Calculated properties

DFT (r2SCAN) predicts that CsNa(NH₂)₂ in P3₂21 has a V/N of 14.3 Å³ per atom.